DFT results

Compound; Space group; Method; Calculated electronic band gap [eV]
CuAu2AsSe4; I-42m; rVV10; 0.00